| crystal | case | method | remark | binding energy (positive if bound) relative to 2 separate atoms of interstitial H 6.5 Å into the orthorhombic Hf0.5Zr0.5O2 (Fermi level at the CBM of orthorhombic Hf0.5Zr0.5O2) [eV] |
|---|---|---|---|---|
| V_O–2H complex near the o-Hf₀.₅Zr₀.₅O₂(100)/a-Al₂O₃ interface | 0.0 Å into the amorphous Al2O3 from interface 1 | HSE | one site in one model; not checked against measurements | 0.71 |